Computed values

## monoclinic Ba-In-Bi compound BaInBi₂ (space group C2/c)
r2SCAN+rVV10 results
elastic stiffness C46: 3.6 GPa

## orthorhombic Ba-Ca-Bi compound Ba₂CaBi₂ (space group Ibam)
r2SCAN+rVV10 results
elastic stiffness C44: 11.3 GPa
elastic stiffness C55: 15.6 GPa
elastic stiffness C66: 9.5 GPa

## NbSeI3 (space group C2/c)
r2SCAN+rVV10 results
elastic stiffness C44: 9.1 GPa
elastic stiffness C55: 9.8 GPa
elastic stiffness C66: 2.4 GPa
elastic stiffness C15: -4.1 GPa
elastic stiffness C25: -1.2 GPa
elastic stiffness C35: -4.9 GPa

## tetragonal terbium cobalt boride TbCo₄B₄ (space group P4₂/nmc)
r²SCAN results
elastic stiffness C11: 427 GPa
elastic stiffness C12: 160 GPa
elastic stiffness C13: 116 GPa
elastic stiffness C33: 482 GPa
elastic stiffness C44: 76.7 GPa
elastic stiffness C66: 153 GPa

## monoclinic potassium aluminum telluride K₃AlTe₃ (space group P2₁/c)
r2SCAN+rVV10 results
elastic stiffness C46: -3.8 GPa

## Y3In5 (space group Cmcm)
r²SCAN results
elastic stiffness C44: 18.4 GPa
elastic stiffness C55: 26.9 GPa
elastic stiffness C66: 30.1 GPa

## monoclinic Sn₂Co₂YLaC (space group Cm)
r²SCAN results
elastic stiffness C11: 125 GPa
elastic stiffness C12: 68.8 GPa
elastic stiffness C13: 63.2 GPa
elastic stiffness C22: 193 GPa
elastic stiffness C23: 79.9 GPa
elastic stiffness C33: 137 GPa

## triclinic strontium tantalum sulfide SrTa₄S₈ (space group P-1)
r2SCAN+rVV10 results
elastic stiffness C24: 0.0 GPa
elastic stiffness C25: -0.6 GPa
elastic stiffness C26: 0.0 GPa
elastic stiffness C34: 0.0 GPa
elastic stiffness C35: 0.5 GPa
elastic stiffness C36: 0.0 GPa

## tetragonal Mg-Hf-Zr-Cu compound MgHfZrCu (space group P4mm)
r²SCAN results
elastic stiffness C11: 153 GPa
elastic stiffness C12: 39.9 GPa
elastic stiffness C13: 53.1 GPa
elastic stiffness C33: 132 GPa
elastic stiffness C44: 62.4 GPa
elastic stiffness C66: 38.4 GPa

## Ca2Pd4InSn (space group P-3m1)
r²SCAN results
elastic stiffness C11: 144 GPa
elastic stiffness C12: 71.7 GPa
elastic stiffness C13: 38.9 GPa
elastic stiffness C33: 78.2 GPa
elastic stiffness C44: 28.4 GPa
elastic stiffness C14: 1.6 GPa

## In3AsP2 (space group Cc)
r2SCAN+rVV10 results
elastic stiffness C11: 117 GPa
elastic stiffness C12: 45.8 GPa
elastic stiffness C13: 38.2 GPa
elastic stiffness C22: 117 GPa
elastic stiffness C23: 38.3 GPa
elastic stiffness C33: 124 GPa

## tetragonal MgK₂GeSe₄ (space group I-42m)
r2SCAN+rVV10 results
elastic stiffness C11: 48.2 GPa
elastic stiffness C12: 13.8 GPa
elastic stiffness C13: 11.9 GPa
elastic stiffness C33: 80.5 GPa
elastic stiffness C44: 14.1 GPa
elastic stiffness C66: 12.6 GPa